Computed values

When Cs2ThI4Br2 (I4/mmm, no. 139) is calculated with hybrid DFT (HSE06) (remark: doubtful: the cell and its end members may not have kept one structure), the formation energy referenced to the Fm-3m phases of Cs2ThI6 and Cs2ThBr6 is 0.903 meV per atom.